1. K₂NaAlGeS₅ (P1): HSE calculated band gap Eg 3.67 eV
2. Ba₃C₆NF₂ (R3m): r²SCAN calculated band gap Eg 0.00 eV
3. Pt3Hf4SnS16 (R-3m): G0W0 with spin-orbit coupling calculated band gap Eg 1.97 eV
4. Hg₄SiSe₆ (C222): r2SCAN+rVV10 calculated band gap Eg 0.47 eV
5. Sr₂LaO₃ (Immm): r²SCAN calculated band gap Eg 0.00 eV
6. RbTaVO₅F (Cc): r²SCAN calculated band gap Eg 2.54 eV
7. Li₅SbO₅ (C2/m): DD-r2SCANH with spin-orbit coupling calculated band gap Eg 6.77 eV
8. rock-salt PbTe (Fm3̄m): HSE calculated band gap Eg 1.16 eV; vs observed: band gap 0.31 eV (direct)
9. Ca₂Sc₄SiSe₅ (P2/m): r²SCAN calculated band gap Eg 0.00 eV
10. SrSiO3 (Pm-3m): HSE calculated band gap Eg 4.83 eV
11. Re₂IrB₆ (Pmmn): HSE calculated band gap Eg 0.00 eV
12. W6Mo4Tc3Al (P4/mmm): GGA-PBEsol calculated band gap Eg 0.00 eV
13. Lu₄C₃ (I4̄3d): HSE calculated band gap Eg 1.15 eV
14. ZnGeTe₂ (P3m1): HSE calculated band gap Eg 1.54 eV
15. AuSiAs (R3m): HSE06+D3 calculated band gap Eg 1.10 eV
16. ZnSiF₆ (R3̄): DD-r2SCANH with spin-orbit coupling calculated band gap Eg 12.77 eV
17. GaGe₂Si₄As (Pmm2): r²SCAN calculated band gap Eg 0.43 eV
18. CaPbCu₂SnTe₄ (P1): HSE calculated band gap Eg 0.42 eV
19. Ac₂CuSbSe₅ (Pnma): HSE calculated band gap Eg 1.37 eV
20. As₂Cl₅ (P1̄): HSE calculated band gap Eg 2.65 eV
21. LuGeSe₃ (P3̄1m): HSE calculated band gap Eg 1.86 eV
22. CaHgTi₂O₆ (P4₂/nmc): DD-r2SCANH with spin-orbit coupling calculated band gap Eg 3.13 eV
23. BaSrW₂O₂N₄ (Pc): r2SCANh calculated band gap Eg 1.93 eV
24. RbB₂AsO₆ (R3̄): HSE calculated band gap Eg 5.54 eV